Simulation summary

Formula	Symmetry	Case	Functional	Remark	Substitution energy E_sub [eV]
β-As2Te3	R-3m	Y substituting for Te (3-fold site), 1 in 21	rVV10	-	-1.50
In3Ag3Ni4	P-3m1	In-site Pb (Pb(In)) (11-fold site), 1 of 9 replaced	r2SCAN	-	0.40
Cu4YMg	F-43m	Cu-site Au (Au(Cu)), 1 of 16 replaced	HSE06	-	-0.77
GaInMgO4	Imma	In-site Zn (Zn(In)), 1 of 4 replaced	optB88-vdW	doubtful: it includes the strain energy of another functional's geometry	1.28
Hf6IrSb2	P31m	In substituting for Sb, 1 in 6	TM	doubtful: it includes the strain energy of another functional's geometry	1.43
ZrHf2N2	R3m	N-site C (C(N)) (site 1 of 2), 1 of 14 replaced	r2SCAN+D3(BJ)-ATM	doubtful: it includes the strain energy of another functional's geometry	1.56
Mn3CrV4	P4/mmm	Cr-site Nb (Nb(Cr)), 1 of 4 replaced	HSE06	-	0.41
Sc2SiTe	R-3m	Si-site As (As(Si)), 1 of 7 replaced	PBEsol	-	-1.80
ZnCd2MgTe4	Pm	Zn-site Ag (Ag(Zn)), 1 of 4 replaced	MACE-MPA-0+D3(BJ) (machine-learned potential)	-	0.67
Pd4TiHf2As4	Pm	As-site Te (Te(As)) (next to 2 Hf, 4 Pd and 1 Ti), 1 of 16 replaced	HSE06	-	0.36
Zr2HfS4Se2	P3m1	Hf-site La (La(Hf)), 1 of 4 replaced	HSE06+D3(BJ)	doubtful: it includes the strain energy of another functional's geometry	1.28
TlLaI	-	La-site Sc (Sc(La)) in a sheet, 1 of 8 replaced	r2SCAN	doubtful: a reported test of magnetic order or of stability may not show what is said of it	1.41
CsCl-type ruthenium monoaluminide	-	Ru-site Pd (Pd(Ru)), 1 of 16 replaced	PET-OMat-S (machine-learned potential)	-	-1.04
Sn3ZnZr5	P6_3/mcm	Sn-site In (In(Sn)), 1 of 12 replaced	rVV10	doubtful: it includes the strain energy of another functional's geometry	0.75
rock salt indium monophosphide	-	In-site Ti (Ti(In)), 1 of 16 replaced	r2SCAN	-	-1.53
AlGa5As4Sb2	P3m1	Sb-site Te (Te(Sb)) (next to 4 Ga), 1 of 8 replaced	PBEsol	doubtful	0.01
In2Ga2BAs5	Cm	N substituting for As (site 2 of 5), 1 in 15	vdW-DF3-opt1	doubtful: it includes the strain energy of another functional's geometry	0.34
In2Pd9La	P4/mmm	In-site Cd (Cd(In)), 1 of 4 replaced	PET-MAD-S 1.6 (machine-learned potential)	-	0.70
Fe11Si5	Pm-3m	Ga substituting for Fe (next to 8 Fe), 1 in 22	PBEsol	-	-0.04
Ba2FeNbO6 (barium ferroniobate)	Fm-3m	Nb-site Sn (Sn(Nb)), 1 of 4 replaced	HSE06	not the ground state; doubtful: it includes the strain energy of another functional's geometry	6.87
Hg2AgBS4	Pmn2_1	Hg-site In (In(Hg)), 1 of 8 replaced	SevenNet-0 (machine-learned potential)	-	-0.94
WNbHfC3	P3m1	Hf-site Ti (Ti(Hf)), 1 of 4 replaced	HSE06	doubtful: it includes the strain energy of another functional's geometry	-0.28
Zn7Pd	Fm-3m	Zn-site Al (Al(Zn)) (next to 12 Zn), 1 of 28 replaced	AM05	doubtful: it includes the strain energy of another functional's geometry	0.18
HfSn3O8	Cm	In substituting for Sn (site 1 of 3), 1 in 9	r2SCAN	-	2.33
NiAu3	P4/mmm	Ag substituting for Au (next to 12 Au), 1 in 24	r2SCAN	-	-0.20
Cu2MgSiS2Se2	Fmm2	Si-site Sb (Sb(Si)), 1 of 4 replaced	HSE06	doubtful: it includes the strain energy of another functional's geometry	2.49
PdTe2	P-3m1	Al substituting for Pd, 1 in 9	PET-OMat-S (machine-learned potential)	-	0.20
InIrY2	P4/mmm	In-site Hg (Hg(In)), 1 of 8 replaced	r2SCAN+SOC	doubtful: it includes the strain energy of another functional's geometry	0.01
Ru2Ca2O7	I4_1/amd	O-site S (S(O)) (next to 4 Ca), 1 of 28 replaced	PBEsol	-	3.64
ilmenite-type ZnSiO3	R-3	Na substituting for Zn, 1 in 8	AM05	doubtful: it includes the strain energy of another functional's geometry	1.51
WFe4Al	F-43m	Ga substituting for Al, 1 in 4	r2SCAN	-	0.60
Ga2Cu2Ag	P4/mbm	Cu-site Zn (Zn(Cu)), 1 of 12 replaced	BEEF-vdW	doubtful: it includes the strain energy of another functional's geometry	0.43